[transition-state theory on PBEsol] single antimony adatom at the B-type step edge, with its triangular microfacet, on rhodium (111) (remark: the same calculation in r2SCAN+rVV10 missed its lab check on barriers; the prefactor is assumed, and may be tenfold off): Γ_ex per path for step descent at 25 °C = 1100 s⁻¹, Γ_ex per path for step descent at 100 °C = 81000 s⁻¹, Γ_ex per path for step descent at 250 °C = 1.1e+07 s⁻¹, Γ_ex per path for step descent at 400 °C = 1.6e+08 s⁻¹
[transition-state theory on PBEsol] homoepitaxial Ru adatom at the A step of Ru(0001) (square microfacet, Ge in every third edge site) (remark: the same calculation in r2SCAN+rVV10 missed its lab check on barriers; functionals disagree on its spin; the added element's arrangement is assumed; the prefactor is assumed, and may be tenfold off): Γ_ex per path for step descent at 25 °C = 500 s⁻¹, Γ_ex per path for step descent at 100 °C = 47000 s⁻¹, Γ_ex per path for step descent at 250 °C = 8.3e+06 s⁻¹, Γ_ex per path for step descent at 400 °C = 1.5e+08 s⁻¹
[transition-state theory on RPBE with r2SCAN+rVV10's prefactor] Ir/Pt(100), single adatom at a close-packed step (remark: the same calculation in r2SCAN+rVV10 missed its lab check on barriers; the adatom is metastable, as it's lower once it enters or rearranges the surface; functionals disagree on its spin; the prefactor is assumed, and may be tenfold off): Γ_ex per path for step descent at 25 °C = 28000 s⁻¹, Γ_ex per path for step descent at 100 °C = 1.1e+06 s⁻¹, Γ_ex per path for step descent at 250 °C = 7.3e+07 s⁻¹, Γ_ex per path for step descent at 400 °C = 7.4e+08 s⁻¹